Calculated properties

crystal & case & theory & remark & result \\
\hline
Pca2₁ HfO$_2$ & (101) film, equibiaxial strain -2%, single domain, long axis labelled 1, polarization axis labelled 3 with its sense taken from the fluorite parent & r2SCAN+rVV10 & not checked against measurements & C11 454 GPa; C22 414 GPa; C33 412 GPa; C23 143 GPa; C13 138 GPa; C12 191 GPa \\
gaseous CoOF⁻ & quartet, anion of: fluorooxocobalt & ωB97X-D3(BJ) & - & energy of zero-point vibrations 0.109 eV \\
hydroxylated hexagonal La$_2$O$_3$(0001) with a surface OH concentration of 10.0 × 10¹⁴ cm⁻² & reaction O-Hf(C5H5)(NMe2)2* + H2O → O-Hf(C5H5)(NMe2)(OH)* + HNMe2 (co-reactant's ligand exchange; following O-H* + HfCp(NMe2)3 → O-Hf(C5H5)(NMe2)2* + HNMe2; the grafted Hf is bonded to one O and one OH of the surface), surface cell area 1.20 nm² & HSE06-D3(BJ)//r2SCAN+rVV10 & not checked against measurements & reactant adsorption energy (negative if bound) -0.73 eV; reaction energy excluding product desorption (separated reactants to adsorbed products) -0.48 eV \\
amorphous In-Ga-Zn oxide (In:Ga:Zn = 4:2:3) & In atom (bonded to 5 O; 2.26 Å from the defect) at an O vacancy holding two H (charge +2; as one H on metal and a hydroxyl; the missing O was bonded to 3 In; nearest metals In at 2.0 Å, In at 2.2 Å, In at 2.2 Å, Ga at 3.0 Å and Zn at 3.1 Å) & LAK on r2SCAN geometries & such values missed their lab check, which had only other elements; a learned potential made the glass & quadrupole coupling constant C_Q of ¹¹⁵In 196 MHz \\